Computed values

Nb₂Sr₂O₅N (#123); r2SCAN; states at the Fermi level per eV per atom of its element (Sr 4d): 0.034; states at the Fermi level per eV per atom of its element (Nb 4d): 0.82; states at the Fermi level per eV per atom of its element (O 2p): 0.037; states at the Fermi level per eV per atom of its element (N 2p): 0.017
RuCo₂Cr (#123); r2SCAN; mean interband ε2 from 800 to 2500 nm: 45
ZnCuPdMg (#216); r2SCAN; formation energy: -0.36 eV/atom
CuRu₅Zr₆ (#71); r2SCAN; resistivity times mean free path along worst axis: 27.5 ×10⁻¹⁶ Ω m²